Calculated properties

* Sc2Hf5Zr4 [C2/m]: DFT (r2SCAN) 3d-projected electron count per Sc site in the occupied bands 1.8, DOS-weighted average of E − E_F over occupied Sc 3d states -1.20 eV, 5d-projected electron count per Hf site in the occupied bands 3.1, DOS-weighted average of E − E_F over occupied Hf 5d states -1.41 eV, 4d-projected electron count per Zr site in the occupied bands 3.2, DOS-weighted average of E − E_F over occupied Zr 4d states -1.36 eV